Simulation summary

compound, symmetry, case, functional, remark, result, experimental value
orthorhombic NiPt5Ge3, Amm2, "(010)-oriented surface, 11.5 Å slab", HISS, -, workfunction 5.12 eV, -
tetragonal SnNi9Hf2, P4/mmm, "neutral V_Ni defect (site 1 of 4), vs. pure elements, 48 atoms/cell", BEEF-vdW, doubtful: it includes the strain energy of another functional's geometry, formation energy E_f 0.94 eV, -
tetragonal Ni3Fe2Mn5, P4/mmm, -, PET-OMat-S (machine-learned potential), -, atomic volume 12.0 A^3/atom, -
AlTa3, -, "thin film exposing the (010) face, ≈10-Å-thick layer with the outermost Al substituted by Si, indices in the ordered crystal's lattice basis", GGA-PBEsol, -, electronic density of states near the Fermi level (within about 0.2 eV) 0.866 states/eV per atom, -
tetragonal CuNaC2, P4/mmm, "(110)-oriented surface, 13.1 Å slab", HLE17, -, VBM depth below vacuum 6.32 eV, -
cubic CaO2 (calcium peroxide), Pa-3, -, HSE, -, ΔEf -1.99 eV atom⁻¹, "CaO2 (tetragonal, I4/mmm): formation enthalpy -659 kJ/mol, or -2.28 eV/atom"
PdNiCuIn2, P3m1, -, r²SCAN, -, electronic density of states near the Fermi level (within about 0.4 eV) 0.493 states/eV per atom, -
orthorhombic Sn2InPd8, Immm, "(001)-oriented surface, 6.1 Å slab", HSE, doubtful: it includes the strain energy of another functional's geometry, surface formation energy 1.36 J m-2, -
KSrNb2O6, Cmmm, -, HSE, -, electronic density of states near the Fermi level (within about 0.4 eV) 0.159 states/eV per atom, -
orthorhombic MgSiPAs, I2_12_12_1, -, LDA, -, electron effective mass 0.34 mₑ, -
tetragonal Fe4MnHf5, P4/mmm, -, GGA-PBEsol, without LO-TO splitting, highest Γ-point phonon frequency 253 cm^-1, -
B1 uranium antimonide, -, "(001)-oriented surface, 9.1 Å slab", GGA-PBEsol, -, surface formation energy 0.88 J m-2, -
orthorhombic Mg2OS, Pmmn, "neutral Mg_i defect, 32-atom supercell", r²SCAN, "doubtful: the moment doesn't fit the electron count, so bands are partly filled on this k-mesh", theoretical widest gap in the density of states around EF 2.910 eV; theoretical gap between the highest occupied and lowest unoccupied levels 0.000 eV, -
triclinic ZnAgIrLa2, P-1, "neutral Zn_La defect (3-fold site), 30-atom supercell", BEEF-vdW, -, electronic density of states near the Fermi level (within about 0.4 eV) 0.667 states/eV per atom, -
LaZr8, I4/mmm, "neutral Zr vacancy (next to 2 La and 10 Zr), 27-atom cell", GGA-PBEsol, -, electronic density of states near the Fermi level (within about 0.4 eV) 1.317 states/eV per atom, -
hexagonal Al6Ga2Fe, P-62m, "(10-10)-oriented surface, 12.1 Å slab", GGA-PBEsol, -, electronic density of states near the Fermi level (within about 0.2 eV) 0.399 states/eV per atom; spin polarisation in the vicinity of the Fermi level 1.62 %; largest atomic spin magnetic moment 0.603 Bohr magnetons, -
cubic InAl3N4, Pm-3m, -, HSE, -, "arithmetic mean of the Voigt and Reuss shear moduli 178.4 GPa; polycrystalline Young's modulus (Hill) 432.9 GPa; InN–AlN mixing energy (Fm-3m endmembers as reference) 275.5 meV per atom; νH 0.213; polycrystalline P-wave velocity 9.444 km/s; speed of sound (shear waves, polycrystal) 5.702 km/s", -
tetragonal Co4SrGe6, I-42m, "(001)-oriented surface, 12.8 Å slab", SG4, doubtful: it includes the strain energy of another functional's geometry, surface formation energy 1.39 J m-2, -
PtNi2Ag3O6, C2/m, "(010) surface, 13.5 Å film", HSE, -, theoretical bandgap energy 0.00 eV, -
ZrMo2Se4Te2, -, "neutral Te vacancy (next to 1 Mo and 2 Zr) in a sheet, 27-atom cell, from the pure elements", GGA-PBEsol, -, formation energy E_f 1.71 eV, -
Ca2RuSi2, C2/m, "Ge substituting for Si (3-fold site), 1 in 12", r²SCAN, -, energy of substitution 0.18 eV, -
hexagonal CuLaMg, P-62m, "neutral V_La defect, 27-atom supercell", vdW-DF-cx, -, electronic density of states near the Fermi level (within about 0.4 eV) 0.876 states/eV per atom, -
RhPd, -, "(0001) film, about 9 Å thick ({0001} on the underlying hexagonal axes), with Li for the outermost Pd", HSE, -, electronic density of states near the Fermi level (within about 0.2 eV) 0.694 states/eV per atom, -
tetragonal Zn2Ni9Ti, P4/mmm, "neutral V_Zn defect, 48-atom supercell", r²SCAN, -, electronic density of states near the Fermi level (within about 0.4 eV) 0.770 states/eV per atom; spin polarisation in the vicinity of the Fermi level -54.51 %; largest atomic spin magnetic moment 0.605 Bohr magnetons, -
hexagonal Al3Rh, P6_3/mmc, "(11-20)-oriented surface, 4.3 Å slab", r²SCAN+D3(BJ), -, workfunction 4.68 eV, -
TiIrSi, Pnma, -, BEEF-vdW, -, electronic density of states near the Fermi level (within about 0.4 eV) 0.659 states/eV per atom, -
tetragonal AlY2LaC, P4/mmm, "neutral V_C defect, vs. pure elements, 40 atoms/cell", r²SCAN+SOC, -, formation energy E_f 1.20 eV, -
NaBeP, P-6m2, "Al substituting for Be, 12.5% Al", LDA, doubtful, net spin magnetization integrated over the cell 0.330 Bohr magnetons; largest atomic spin magnetic moment 0.021 Bohr magnetons, -
hexagonal PdZrAs, P6_3/mmc, "Hf_Zr defect (site 1 of 2), sublattice concentration 1/16", HSE, doubtful: it includes the strain energy of another functional's geometry, energy of substitution 0.50 eV, -
tetragonal Al3Co3Ti2, P4mm, -, LDA, -, electronic density of states near the Fermi level (within about 0.4 eV) 0.655 states/eV per atom, -
orthorhombic Mo4Ta2BC3, Amm2, -, GGA-PBEsol, -, atomic volume 11.3 A^3/atom, -
LaIrSiN, P4/nmm, "Sb substituting for Ir, 1 in 8", HLE17, -, electronic density of states near the Fermi level (within about 0.4 eV) 0.752 states/eV per atom, -